Within r2SCAN on r2SCAN+rVV10 geometries, a surface Ru atom (bonded to 9 Ru, and to O of the adsorbate; 1.2 Å below the adsorbate-free surface's top heavy atom) beside the adsorbed product of the step MeOH → OMe* + H* (MeOH dissociates at a bond to H) on Ru(0001) with a quarter monolayer of atomic oxygen adsorbed at hcp hollows in a (2×2) arrangement (adsorbate coverage of 0.99 per nm²) (remark: the product may have lower forms) is found to have a net Bader charge of the ruthenium atom in the ground state of 0.16 e and a final-state Bader charge of Ru, including the core-hole charge of -0.14 e.